Simulation summary

| Formula | Symmetry | Case | Theory | Remark | Result |
|---|---|---|---|---|---|
| MgAgCu | Imma | - | PW91 | - | density of states within about 0.2 eV of the Fermi level 0.382 states/eV per atom |
| HfSnSe₃Te | Cm | ε_biax = +1% in the (100) plane | DFT-LDA | - | density of states within about 0.2 eV of the Fermi level 0.351 states/eV per atom |
| Fe₂RhCo | Cmcm | ε_biax = -1.5% in the (001) plane | DFT (PBE) | - | density of states within about 0.2 eV of the Fermi level 0.905 states/eV per atom; spin polarisation near the Fermi level -73.06 %; largest spin moment on one atom 2.934 μB; mean in-plane stress, positive in tension -5.693 GPa |
| MgCu2 | Fd-3m | - | PW91 | - | density of states within about 0.2 eV of the Fermi level 0.410 states/eV per atom |
| NbMoPt₂ | Pmm2 | - | PBEsol+SOC | - | density of states within about 0.2 eV of the Fermi level 0.542 states/eV per atom; mean Fermi velocity 4.726 10⁵ m/s |
| BaNi₂P₂ | I4/mmm | ε_biax = +2% in the (001) plane | DFT-LDA | - | density of states within about 0.2 eV of the Fermi level 0.722 states/eV per atom |
| Re2S3Se | - | sheet | DFT (PBE) | - | density of states within about 0.2 eV of the Fermi level 0.287 states/eV per atom |
| RuRhGa₂ | Fm-3m | fixed RuCoGa₂ cell | DFT (PBEsol) | - | density of states within about 0.2 eV of the Fermi level 0.249 states/eV per atom; mean Fermi velocity 8.621 10⁵ m/s; shear modulus (Hill average) 136.6 GPa; Young's modulus (Hill average) 356.3 GPa; elastic constant C11 470.7 GPa; elastic constant C12 219.6 GPa |
| InS | Fm-3m | - | LDA (VWN) | - | density of states within about 0.2 eV of the Fermi level 0.494 states/eV per atom; mean Fermi velocity 7.819 10⁵ m/s |
| fcc Ta | - | - | DFT (PBEsol) | - | density of states within about 0.2 eV of the Fermi level 1.228 states/eV per atom; mean Fermi velocity 5.569 10⁵ m/s |
| Sr2Ag2CTe | P-6m2 | - | DFT (PBE) | doubtful | density of states within about 0.2 eV of the Fermi level 0.056 states/eV per atom |
| WNbSSe₃ | - | free-standing 2D crystal | DFT (r2SCAN) | - | density of states within about 0.2 eV of the Fermi level 0.577 states/eV per atom |
| NbMoN₂ | P-3m1 | - | DFT (PBE) | - | density of states within about 0.2 eV of the Fermi level 0.399 states/eV per atom |
| Zr3TaC4 | Pm-3m | - | DFT (r2SCAN) | - | density of states within about 0.2 eV of the Fermi level 0.177 states/eV per atom; shear modulus (Hill average) 192.2 GPa; Young's modulus (Hill average) 461.7 GPa; elastic constant C11 526.2 GPa; elastic constant C12 122.5 GPa; elastic constant C44 186.1 GPa |
| TiCu | P-6m2 | at 4.5 gigapascals | DFT (PBEsol) | - | density of states within about 0.2 eV of the Fermi level 1.009 states/eV per atom; mean Fermi velocity 3.065 10⁵ m/s |
| Ba₂NiMoSe₆ | Fm-3m | at 3 gigapascals | DFT (PBEsol) | - | density of states within about 0.2 eV of the Fermi level 0.813 states/eV per atom |